DFT results

Q: What does DFT-PBEsol give for trigonal TaNbCN (space group P3m1, #156)?
A: The density of electronic states g(E) within roughly 0.4 eV on either side of the Fermi level is 0.489 states/eV per atom.

Task: estimate the DFT-PBE result for the (11-20) surface of Cd2Zn3S4Te (space group R3m) (8.1 Å film).
Answer: computed direct gap Eg,dir 1.473 eV

In the lab, HfO2 (phase not stated) shows an electron affinity of 2.7 eV.
Task: estimate the rev-vdW-DF2 result for the (100) surface of HfO2 (space group P42/nmc) (10.8 Å film).
Answer: CBM depth below vacuum 2.42 eV

Task: estimate the MACE-MPA-0 (machine-learned potential) result for NaCuO2 (space group C2/m).
Answer: formation energy -1.13 eV/atom

Q: What does DFT-PBE give for the (110) orthorhombic AgBiO₂ surface (space group Pmc2₁, #26) (3.5 Å film)?
A: The computed band-gap energy is 1.85 eV.

In experiments on the (110) surface of InSb (F-43m), the electron affinity is 4.59 eV (single crystal, (110) face, photoelectric threshold minus gap).
Q: What does hybrid DFT (HSE06) give for the (110) zincblende indium(III) antimonide surface (11.5 Å film)?
A: The CBM depth below vacuum is 3.71 eV.

Q: What does DFT (LDA) give for a neutral molybdenum-on-niobium antisite defect (Mo_{Nb}) in hexagonal NbMoSe₄ (space group P6̄m2, #187) (24-atom cell)?
A: The density of electronic states g(E) within roughly 0.4 eV on either side of the Fermi level is 0.367 states/eV per atom.

Q: What does DFT (r2SCAN) give for monoclinic palladium diphosphide (space group C2/c, #15)?
A: The average volume per atom is 16.8 A^3/atom.